Computed values

| formula | case | method | remark | result |
|---|---|---|---|---|
| unsupported (011) nanosheet comprising 8 cationic layers of orthorhombic Pbcn-ZrO2 | indexed in a 5.0 × 5.6 × 5.2 Å basis, double-sided H2O adsorption, 2 per side per 38 Å² cell | LDA on r2SCAN+rVV10 geometries | not checked against measurements; the Pbcn crystal isn't quite a minimum; it may have no barrier to the lower form; sensitive to the arrangement of H; only metastable | magnitude of the vacuum-level step across the film 0.00 eV |
| amorphous In-Zn oxide (In:Zn = 1:3) | O atom (bonded to 3 In and 1 Zn; 3.65 Å from the defect) at an O vacancy (charge 0; the missing O was bonded to 1 In and 3 Zn; nearest metals Zn at 1.8 Å, Zn at 1.8 Å, Zn at 1.8 Å, In at 2.2 Å and Zn at 3.1 Å) | r2SCAN | such values missed their lab check; a learned potential made the glass; includes a lasting rearrangement of the glass | C_Q(¹⁷O) -1.86 MHz; asymmetry parameter of the nuclear quadrupole interaction 0.72 |